| Crystal | Symmetry | Case | Theory | Remark | Base-10 logarithm of the number of vacancies per host atom needed to bind half of the boron atoms at 100 °C | Base-10 logarithm of the number of vacancies per host atom needed to bind half of the boron atoms at 400 °C | Base-10 logarithm of the number of vacancies per host atom needed to bind half of the boron atoms at 800 °C |
|---|---|---|---|---|---|---|---|
| Nb4N3 | I4/mmm | V_Nb–B complex, minimum-energy site among the crystallographically distinct Nb positions | PBEsol on rescaled r2SCAN geometries | not checked against measurements; a site further from the vacancy may bind it more | 0.4 | -0.2 | -0.5 |